Computed values

At the r2SCAN+rVV10 level, F/GaAs(110) with 22.2 F atoms nm⁻² adsorbed on the originally clean surface (1.35 nm² surface cell) (remark: a rebuilt layer, which a real surface needn't reach) shows a number of broken back bonds per cell of 36.